First-principles data

formula & system & theory & remark & result \\
\hline
α-cristobalite SiO2(101) with 4.9 single silanols per nm² & reaction O-Si(OEt)3* + O → O-Si(OEt)2(OCHMe)* + OH (hydrogen abstraction by a radical; following O-H* + Si(OEt)4 → O-Si(OEt)3* + EtOH; the grafted Si is bonded to one O of the surface), 1.63 nm² cell & r2SCAN+rVV10 & - & zero-point vibrational energy (ZPVE) correction to the energy of reaction, from separated reactants to separated products -0.17 eV \\
a-In–Ga–Zn–O with cation ratio In:Ga:Zn = 1:1:2 & O atom (of a hydroxyl; neighbours Zn at 1.99 Å (which has 4 O), Zn at 2.14 Å (5 O), In at 2.26 Å (5 O); H at 0.989 Å; 0.99 Å from the defect) at interstitial H (charge -1; as a hydroxyl; nearest metals Zn at 2.5 Å, Zn at 2.6 Å, Zn at 2.6 Å, Zn at 2.6 Å and In at 2.7 Å) & r2SCAN ΔSCF & a learned potential made the glass; it may ionize in a larger cell; metals trap two of the electrons, and in HSE06 such forms are almost never as stable as charge +1; includes a lasting rearrangement of the glass; without the cell's charged background, about 0.2 eV higher per unit of positive charge & oxygen 1s core-level binding energy minus its mean value in the film without defects 0.55 eV \\
Cl elimination from adsorbed SiCl$_4$ to adsorbed SiCl$_3$ on Si-terminated PtSi(011) (lattice axes b < a < c) carrying 5.1 F/nm² & lateral cell area: 1.58 nm² & harmonic transition-state theory on rev-vdW-DF2 & this method missed its lab check on clean surfaces' barriers; the surface itself rearranges; the layer rearranges into a higher form than its reference, and a lower one may exist; may be too fast, as any rise to the separated fragments isn't counted & log10 k$_f$(200 °C) in s⁻¹ -8.3; log10 k$_f$(300 °C) in s⁻¹ -4.7; log10 k$_f$(400 °C) in s⁻¹ -2.2; log10(s$_r$) at 300 °C, with s$_r$ the reactive sticking coefficient without blocking by the layer -17.8 \\
Si3Ge (P-4m2) with O on 6.25% of the Ge sites (7.5×10²⁰ cm⁻³) & ordered alloy, periodic array of neutral dopants, at the undoped r2SCAN lattice, site symmetry mm2, no spin-orbit coupling & LAK on r2SCAN geometries & not checked against measurements & undoped-host energy of the Γ–Z conduction valley 0.33 of the way from Γ toward Z, measured from the CBM 0.156 eV; shift on doping of the conduction valley located 0.33 of the way from Γ to Z relative to the conduction band minimum -0.232 eV \\
sublimation Al2(C9H14N2)2(Me)2(s) → Al2(C9H14N2)2(Me)2(g) (C9H14N2 has SMILES CC(C)(C)[N-]Cc1ccc[n-]1) & molecular solid, P21/c, 4 f.u. per primitive cell & rev-vdW-DF2 & this method missed its lab check on differences between like compounds; this functional's sublimation energies depend on the pseudopotentials & magnitude of the static lattice energy (vibrations neglected) 143.0 kJ/mol; heat of sublimation at 298 K (approximated as static energy − 2RT) 138.0 kJ/mol; cohesive energy of the crystal relative to unrelaxed molecules 153.8 kJ/mol; energy change upon gas-phase geometry optimization of a molecule extracted from the crystal -10.9 kJ/mol \\
reaction Ru(C6H6)(tmm)* → Ru(CH2C(CH)CH2)(C6H6)* + H* on Ru(0001) precovered with 10.1 H per nm² & 1.59 nm² cell, tmm: trimethylenemethane & harmonic transition-state theory on rev-vdW-DF2 & this method missed its lab check on clean surfaces' barriers; the search may have missed a lower arrangement of the layer; may be too fast, as any rise to the separated fragments isn't counted & log10 k$_f$(200 °C) in s⁻¹ 7.8; log10 k$_f$(300 °C) in s⁻¹ 8.7; log10 k$_f$(400 °C) in s⁻¹ 9.3 \\
amorphous In-Ga oxide (In:Ga = 1:1) & O atom (bonded to 2 In and 2 Ga; 2.88 Å from the defect) at interstitial H (charge -1; as H on metal; nearest metals Ga at 1.6 Å, In at 2.0 Å, Ga at 2.7 Å, In at 2.7 Å and Ga at 3.3 Å) & LAK on r2SCAN geometries & such values missed their lab check; a learned potential made the glass; usually not the lowest form at this charge & NQCC C_Q for ¹⁷O -2.43 MHz \\
(V_N + H) near the interface of polar-oriented GaN with overlying SiO$_2$ & 1.3 Å from the SiO$_2$/Ga-face GaN(0001) interface (interface 1), on the GaN side & HISS & one site in one model; the passivant doesn't stay bonded at the defect; includes a wider rearrangement of the stack; not checked against measurements & dissociation energy for release of a free H atom, defect charge q = -2 in both initial and final states 3.26 eV \\
V_O near the HfSiO$_4$/Si(001) interface & 0.9 Å into the amorphous HfSiO4 from interface 1, the upper (001) face of Si against HfSiO4, total charge 0, reaction: Si-Si + H2 → Si-H + H-Si & HISS & one path at one site in one model; not checked against measurements & E$_a$,fwd 1.56 eV; reverse reaction barrier 2.41 eV; reaction energy, ΔE -0.85 eV \\
amorphous Ga-Zn oxide (Ga:Zn = 1:2) & Ga atom (with a share of the trapped electrons; neighbours O at 1.98, 1.98 and 2.12 Å; nearest metal Ga at 3.11 Å; 2.49 Å from the defect) at interstitial H (charge -1; as a hydroxyl; nearest metals Zn at 2.5 Å, Ga at 2.5 Å, Zn at 2.6 Å, Ga at 2.7 Å and Zn at 2.8 Å) & LAK on r2SCAN geometries & such values missed their lab check; a learned potential made the glass; it may ionize in a larger cell; metals trap two of the electrons, and in HSE06 such forms are almost never as stable as charge +1; the sign means little, as η is near 1 & NQCC C_Q for Ga-71 -20.7 MHz; EFG tensor asymmetry 0.98 \\
Mo–O bond cleavage in MoO$_2$(OH)-OMoO$_2$OH (a cluster model of MoO$_3$) by HF$_2$⁻ in aqueous solution & without additional explicit water molecules, etchant 1 mol L⁻¹, route in which the metal binds the incoming group first & LC-ωPBE-D3(BJ)/SMD//B3LYP-D4 & this method missed its lab check; another path, with a much lower barrier, may be taken instead; the metal has fewer neighbors than in many solids, so may react far more easily than its film; the metal may hold too few waters; with so few waters the barrier may be far off; ωB97M-V's barriers on metals are below measured ones; forms with a further bridge, which can be much lower, were left out & overall free-energy barrier ΔG‡ (25 °C, largest climb from the reactants or any earlier minimum) 15.1 kJ/mol; log10 k (Eyring, per bond, k in s⁻¹, 25 °C, 1 M etchant) 10.1 \\
gallium(III) nitride (GaN) & Al$_{Ga}$–Si$_{Ga}$, charge +1, atom: Si with 4 N at 1.78 to 1.79 Å, part of the defect & PBEsol ΔSCF on r2SCAN geometries & such values missed their lab check; the frozen core may make Si's shifts 10 to 20% too large & Si 2p BE shift referenced to the silicon-on-gallium defect with charge +1 0.02 eV \\